Formula, Symmetry, Functional, Result
monoclinic In2 La3 Ni4, C2/m, DFT (PBEsol), average distance from In to its 5 nearest neighbors 2.627 Å
monoclinic ordered MgZn2In0.5Ga1.5O6, Pm, DFT (PBEsol), average distance from In to its 5 nearest neighbors 2.053 Å; average distance from Ga to its 5 nearest neighbors 2.031 Å